DFT results

Within r2SCAN, AgFe2NaS4 (Pc) is found to have a D_calc of 3.45 g/cm3, a formation energy ΔEcp relative to the most competing phases of 26 meV/atom and a cohesive energy Ec of 3.79 eV/atom.
Within r²SCAN+rVV10, Au3F4IrO (P-1) is found to have a D_calc of 11.13 g/cm3, a formation energy ΔEcp relative to the most competing phases of 43 meV/atom, a cohesive energy Ec of 3.76 eV/atom and an electronic density of states at the Fermi level N(EF) of 0.24 per eV per atom.
Within r²SCAN+rVV10, HgNiSe2 (P63/m) is found to have a D_calc of 6.91 g/cm3, a formation energy ΔEcp relative to the most competing phases of 227 meV/atom, a cohesive energy Ec of 2.86 eV/atom and an electronic density of states at the Fermi level N(EF) of 0.50 per eV per atom.
Within r2SCAN, AlBe2Ge2N5 (P21) is found to have a D_calc of 4.57 g/cm3, a formation energy ΔEcp relative to the most competing phases of 21 meV/atom and a cohesive energy Ec of 5.21 eV/atom.